{"formula": "beryllium diphosphide (BeP2)", "sg": "C2/c", "xc": "PET-OMat-S (machine-learned potential)", "ΔHf [eV atom⁻¹]": -0.36}
{"formula": "intermetallic NiPd3Cu2Sn2", "sg": "Pmmm", "xc": "MACE-MPA-0 (machine-learned potential)", "ΔHf [eV atom⁻¹]": -0.28}
{"formula": "β-molybdenum digermanide", "sg": "I4/mmm", "xc": "r²SCAN+SOC", "ΔHf [eV atom⁻¹]": -0.10}
{"formula": "Ga4Al2P3Sb3", "sg": "Cm", "xc": "PBEsol", "ΔHf [eV atom⁻¹]": -0.22}
{"formula": "CsRbSrSe2O8", "sg": "R3m", "xc": "HSE06", "ΔHf [eV atom⁻¹]": -1.59}
{"formula": "scandium tantalum boride (Sc2TaB2)", "sg": "C2/c", "xc": "rev-vdW-DF2", "remark": "doubtful: it includes the strain energy of another functional's geometry", "ΔHf [eV atom⁻¹]": -0.24}
{"formula": "calcium gold tin nitride (Ca4AuSnN2)", "sg": "Amm2", "xc": "r²SCAN+SOC", "remark": "doubtful: it includes the strain energy of another functional's geometry", "ΔHf [eV atom⁻¹]": -0.88}
{"formula": "intermetallic Fe5PtPd3Ni", "sg": "P4mm", "xc": "PET-OMat-S (machine-learned potential)", "ΔHf [eV atom⁻¹]": -0.08}
{"formula": "Mg6Zn2S3O2SeTe2", "sg": "Pmm2", "xc": "MACE-MPA-0 (machine-learned potential)", "remark": "doubtful: it relaxed to a cell whose proportions differ from the given one's by over 8%", "ΔHf [eV atom⁻¹]": -1.20}
{"formula": "rubidium gold cadmium sulfide (RbAuCdS2)", "sg": "Pcca", "xc": "r2SCAN", "ΔHf [eV atom⁻¹]": -0.87}
{"formula": "magnesium lutetium scandium boride (MgLuScB6)", "sg": "P-6m2", "xc": "PBEsol", "ΔHf [eV atom⁻¹]": -0.59}
{"formula": "intermetallic HfTi3Ta4Cr4", "sg": "P2/m", "xc": "r2SCAN", "ΔHf [eV atom⁻¹]": 0.15}
{"formula": "As2OS2", "sg": "P1", "case": "2D form, thickness 1 layer", "xc": "LDA", "remark": "doubtful: it includes the strain energy of another functional's geometry", "ΔHf [eV atom⁻¹]": -0.40}
{"formula": "LaPdSiGe", "sg": "Amm2", "xc": "rev-vdW-DF2", "remark": "doubtful: it includes the strain energy of another functional's geometry", "ΔHf [eV atom⁻¹]": -0.80}
{"formula": "Nb2Ni2GeSi", "sg": "Pmc21", "xc": "OFR2", "remark": "doubtful: it includes the strain energy of another functional's geometry", "ΔHf [eV atom⁻¹]": -0.63}
{"formula": "BeCu2SiTe4", "sg": "I-42m", "xc": "r²SCAN+D3(BJ)-ATM", "ΔHf [eV atom⁻¹]": -0.17}